Calculated properties

thallium molybdate [C2], gap: HSE06 by the Bethe-Salpeter equation (on r2SCAN's bands) -> BSE binding energy of the lowest singlet exciton 0.644 eV, energy offset ΔE of the lowest optically bright exciton from the lowest singlet state 49 meV, energy of the first non-dark singlet exciton relative to the lowest singlet 0.000 meV, first bright exciton's total oscillator strength 2.19 per nm³, polarization-maximized oscillator strength of the lowest bright excitonic transition 6.6 per nm³, singlet–triplet exchange splitting of the lowest exciton 247.9 meV
BH6LiRb2 [P-4m2] by the Bethe-Salpeter equation (on r2SCAN's bands) -> BSE binding energy of the lowest singlet exciton 0.937 eV, singlet–triplet exchange splitting of the lowest exciton 269.0 meV
ordered LiIn0.5Ga0.5O2 [Pc] by the Bethe-Salpeter equation (on r2SCAN's bands) -> BSE binding energy of the lowest singlet exciton 0.442 eV, energy offset ΔE of the lowest optically bright exciton from the lowest singlet state 0.000 meV, singlet–triplet exchange splitting of the lowest exciton 73.1 meV
Cs2Ge2O5 [Cc], gap: G0W0 by the Bethe-Salpeter equation (on r2SCAN's bands) -> BSE binding energy of the lowest singlet exciton 0.920 eV
Cl6HfHg2 [P312] by the Bethe-Salpeter equation (on r2SCAN's bands) -> BSE binding energy of the lowest singlet exciton 0.595 eV, energy offset ΔE of the lowest optically bright exciton from the lowest singlet state 0.000 meV, first bright exciton's total oscillator strength 3.94 per nm³, polarization-maximized oscillator strength of the lowest bright excitonic transition 11.8 per nm³, singlet–triplet exchange splitting of the lowest exciton 546.7 meV
alpha-quartz-type gallium arsenate [P3121], gap: G0W0 by the Bethe-Salpeter equation (on r2SCAN's bands) -> BSE binding energy of the lowest singlet exciton 0.800 eV, energy offset ΔE of the lowest optically bright exciton from the lowest singlet state 420 meV, energy of the first non-dark singlet exciton relative to the lowest singlet 0.000 meV, first bright exciton's total oscillator strength 1.14 per nm³, polarization-maximized oscillator strength of the lowest bright excitonic transition 3.4 per nm³, singlet–triplet exchange splitting of the lowest exciton 331.0 meV
Be4Si2O7(OH)2 [Cmc21], gap: G0W0 by the Bethe-Salpeter equation (on r2SCAN's bands) -> BSE binding energy of the lowest singlet exciton 0.990 eV, energy offset ΔE of the lowest optically bright exciton from the lowest singlet state 0.000 meV, energy of the first non-dark singlet exciton relative to the lowest singlet 0.000 meV, singlet–triplet exchange splitting of the lowest exciton 293.8 meV
CoPS4 [C2/m] by the Bethe-Salpeter equation (on r2SCAN's bands) -> BSE binding energy of the lowest singlet exciton 0.259 eV, singlet–triplet exchange splitting of the lowest exciton 247.0 meV